r2SCAN run on Al solute at the Σ9 (221)[11̄0] STGB in bcc Mo, occupying Mo lattice sites, 1.12 solutes per nm² finished: minimum Al-Mo distance = 2.45 Å, Bader charge of the Al solute = 1.24 e, expansion normal to the boundary relative to the clean boundary = -0.02 Å